First-principles data

1. Ta₂FeCo₂ intermetallic (Immm): SevenNet-l3i5 (machine-learned potential) wavenumber of the lowest-lying optical phonon at the Brillouin zone centre (negative if imaginary) 71.27 cm^-1
2. CoFe intermetallic (P3̄m1): PBEsol+SOC (remark: not the ground state) density of states within about 0.2 eV of the Fermi energy 1.160 states/eV per atom, largest local magnetic moment (spin contribution) 2.453 μ_B, maximum absolute local orbital moment 0.078 μ_B; vs experimental value: CoFe (Pm-3m): ordered moment 2.9 μB (for Fe, ordered alloy, neutron diffraction and magnetometer)